DFT results

A surface As atom (bonded to Ga and As, and to Cl of the adsorbate; 0.1 Å above the adsorbate-free surface's top heavy atom) beside reacted ClF3 (split into Cl (on As and In), F (on Ga), F (on In) and F (on Ga and In)) on pristine In0.5Ga0.5As(110) (coverage = 0.69/nm2) was studied in r2SCAN ΔSCF on r2SCAN+rVV10 geometries (remark: its lab check passed, but had no case like this; the alloy is an ordered stand-in; other products may be lower; less sure, as electrons probably drifted into a level that the hole pulls down), where its core-level As 3d5/2 binding-energy shift (relative to the substrate's own line) equals 1.42 eV and its final-state (screening) part of the As 3d5/2 shift (relative to the substrate's own line) equals 0.18 eV.